Simulation summary

formula; space group; case; theory; remark; result
beta-triniobium octabromide; -; sheet, 2 ML; HSE06; -; ionization energy 4.61 eV
ordered In0.75Ga0.25Se0.75S0.25; Pm; sheet, 3 ML; PBE0@PBE; doubtful; ionization energy 5.94 eV
Ti3Se2O4; C2; -; PBE; -; "unit-cell edge length a 5.914 Å; b lattice parameter 11.40 Å; c-axis length 6.768 Å"
TaMo2; Fmmm; -; optB86b-vdW; doubtful: it includes the strain energy of another functional's geometry; formation energy from the elements -0.08 eV/atom
LiInTe2; P3m1; -; r2SCAN; doubtful: it includes the strain energy of another functional's geometry; formation energy from the elements -0.71 eV/atom
InGa5Te6; Cm; sheet, 2 ML; rev-vdW-DF2; -; CBM depth below vacuum 3.96 eV
ZrGe2O6; C222; -; r2SCAN; -; calculated energy gap 4.77 eV
Cu2Sb-type manganese aluminum germanide; -; (100) surface, 5.8 Å slab; r2SCAN; -; net spin moment 1.05 μB/atom
Pd; Fm-3m; -; vdW-DF-cx; -; DOS within ~0.4 eV of E_F 1.812 states/eV per atom
AlB3N4; -; sheet; rVV10; -; ionization energy 5.62 eV
ordered In0.5Al0.5As0.5Sb0.5; R3m; sulfur-for-arsenic substitution, 1 out of 7; PBEsol; -; "unit-cell edge length a 4.307 Å; c-axis length 21.20 Å; average bond length at the dopant site (4 nearest neighbors) 2.595 Å; relative change in volume per atom -0.007 %"
ordered In0.25Ga0.75Sb; R3m; selenium-for-antimony substitution (site 2 of 4), 1 out of 16; PBE; -; calculated HOMO-LUMO gap 0.000 eV
Zr2TiSnN4Cl4; Fmm2; antimony-for-zirconium substitution, 1 out of 6; r2SCAN+D3(BJ); doubtful: it includes the strain energy of another functional's geometry; ΔE_sub 6.26 eV
WTi3O8; Cmmm; -; WC; doubtful; DOS within ~0.4 eV of E_F 0.487 states/eV per atom
AuInSn; C2/m; (001) surface, 17.4 Å slab; PET-OMAD-S (machine-learned potential); -; surface energy 0.33 J m-2
Ta2WSi6; C222; -; SevenNet-0 (machine-learned potential); -; incompressibility 194 GPa
Al3B5N8; Cm; oxygen-for-nitrogen substitution (site 4 of 6), 1 out of 16; LDA; doubtful: it includes the strain energy of another functional's geometry; ΔE_sub -0.44 eV
Ta2MoCo; Fm-3m; (110) surface, 6.7 Å slab; EAM (force field); -; surface energy 2.04 J m-2
Pt2Pd3; C2/m; -; EAM (force field); -; Debye temperature from elastic constants 274.7 K
VTaC2; R-3m; (11-20) surface, 9.2 Å slab; r2SCAN; -; workfunction 4.09 eV
ordered MoSe0.5Te1.5; P3m1; arsenic-for-tellurium substitution (site 1 of 3), 1 out of 12; rev-vdW-DF2; -; ΔE_sub 0.65 eV
GeBiSbTe3Se; -; sheet; LAK; -; ionization energy 5.12 eV
GeSiO4; P-421m; (100) surface, 6.5 Å film; PBEsol; -; ionization energy 8.46 eV
Ni3Al4; C2/m; (110) surface, 3.6 Å film; PBE; -; DOS within ~0.2 eV of E_F 0.638 states/eV per atom